First-principles data

At the rev-vdW-DF2 level, solid Pb(C14H23)2 (C14H23 has SMILES CC(C)c1cc(C(C)C)c(C(C)C)[cH-]1) (molecular crystal, space group P-1, 1 formula unit per primitive cell) (remark: this method missed its lab check on differences between like compounds) shows a ZPE(gas) − ZPE(crystal) of -4.2 kJ/mol.
According to rev-vdW-DF2, the sublimation Mn2(C7H12N3)2(C5H5)2(s) → Mn2(C7H12N3)2(C5H5)2(g) (C7H12N3 has SMILES C1CN=C2[N-]CCCN2C1) (molecular crystal, space group P-1, 1 formula unit per primitive cell) (remark: this method missed its lab check on differences between like compounds; the crystal's bond lengths may be wrong, to judge by measurements) has a ZPE(gas) − ZPE(crystal) of -5.9 kJ/mol.
At the rev-vdW-DF2 level, the sublimation V2(OiPr)8(s) → V2(OiPr)8(g) (molecular crystal, space group P-1, 1 formula unit per primitive cell) (remark: this method missed its lab check on differences between like compounds) shows a ZPE(gas) − ZPE(crystal) of -2.4 kJ/mol.
According to rev-vdW-DF2, the sublimation 1/2 Ba2(C9H19N4)4(s) → BaC18H38N8(g) (C9H19N4 has SMILES CC(=CC(C)=NN(C)C)[N-]N(C)C) (molecular crystal, space group P-1, 1 formula unit per primitive cell) (remark: this method missed its lab check on differences between like compounds) has a ZPE(gas) − ZPE(crystal) of -9.7 kJ/mol.
At the rev-vdW-DF2 level, the sublimation Mn2(C4H14NSi2)4(s) → Mn2(C4H14NSi2)4(g) (C4H14NSi2 has SMILES C[SiH](C)[N-][SiH](C)C) (molecular crystal, space group P-1, 1 formula unit per primitive cell) (remark: this method missed its lab check on differences between like compounds; the crystal's bond lengths may be wrong, to judge by measurements) shows a ZPE(gas) − ZPE(crystal) of -3.8 kJ/mol.